DFT results

the gas-phase reaction Al(N(CH3)2)2(CH3O) → Al(N(CH3)2)(CH3N)(CH3O) + CH3 was studied in PBE0-D3(BJ) (remark: not checked against measurements), where its ΔH_298K of reaction equals 353.1 kJ mol⁻¹ and its entropy change of the reaction at 298 K and 1 bar equals 189 J/(mol K). One He atom in FSG (SiOF) with 7 at.% F (modeled as Si36F8O68) (at the saddle point of the hop through one cell's limiting aperture, a ring window of 11 Si and 11 O atoms, centered 2.21 Å from the closest atom of the undeformed glass, nearest contact He–O 2.42 Å) was studied in r2SCAN+rVV10 (remark: the glass is a bond-switching model), where its Bader effective charge of helium equals -0.01 e, its maximum atomic displacement of the glass equals 0.23 angstrom and its glass strain energy equals 0.04 eV. Within scalar-relativistic r2SCAN, the isolated neutral Al–As diatomic system (for the lowest-energy unrestricted determinant found) is found to have a net number of unpaired electrons at 0.5 Å of 0.00, a net number of unpaired electrons at 0.6 Å of 0.00, a net number of unpaired electrons at 0.7 Å of 0.00, a net number of unpaired electrons at 0.8 Å of 0.00, a net number of unpaired electrons at 0.9 Å of 0.00 and a net number of unpaired electrons at 1 Å of 0.00. Within HSE06, an O vacancy (charge +1; the missing O was bonded to 1 Ga and 3 Zn; nearest metals Zn at 1.8 Å, Zn at 1.9 Å, Zn at 2.6 Å, Ga at 3.0 Å and In at 3.4 Å) in amorphous form of InGaZnO4 (remark: not checked against measurements; a learned potential made the glass) is found to have an energy relative to the average of the two neighboring charge states (positive if this form is never stable) of 0.35 eV.